| Crystal | Space group | Method | Result |
|---|---|---|---|
| SrHfO2F2 | R3m | WC | electron effective mass 1.75 m_e |
| tetragonal BaCaNb2O6 | No. 123 | MACE-MPA-0 (machine-learned potential) | bulk modulus 170 GPa |